(0001)-oriented ruthenium with 5.3 × 10¹⁴ chlorine atoms/cm² added to its bare surface, recoil ejection of RuCl from the surface, kick along the outward normal to the group fragment of 1 Ru and 1 Cl as a whole with ligands that it shared with its neighbours, which has 9 Ru-Ru and 2 Cl-Ru bonds to the surface and whose Ru lies 1.96 Å below the highest atom, 0.76 nm² cell at 0 K, one trajectory after a recoil of 9.321 eV by r²SCAN molecular dynamics -> kinetic energy of the fragment of 1 Ru and 1 Cl along the normal (at 15.41 fs) 7.98 eV, kinetic energy of the fragment of 1 Ru and 1 Cl along the normal (at 31.72 fs) 6.51 eV, kinetic energy of the fragment of 1 Ru and 1 Cl along the normal (at 49.36 fs) 5.18 eV, kinetic energy of the fragment of 1 Ru and 1 Cl along the normal (at 69.58 fs) 3.88 eV, kinetic energy of the fragment of 1 Ru and 1 Cl along the normal (at 91.24 fs) 2.80 eV, kinetic energy of the fragment of 1 Ru and 1 Cl along the normal (at 118.25 fs) 1.84 eV